monoclinic zirconia (P2₁/c, no. 14), Ga atom occupying a Zr lattice site, spin magnetic moments of 2 and 1 μB in charge states +1 and 0, respectively, metastable in charge state +1 by DFT-r2SCAN (remark: the same atoms are lower as another defect; one charge would lose its carrier to a band; such energies were too low in their lab check) → Eem for electron capture at q = +1 (vertical, if radiative) 3.48 eV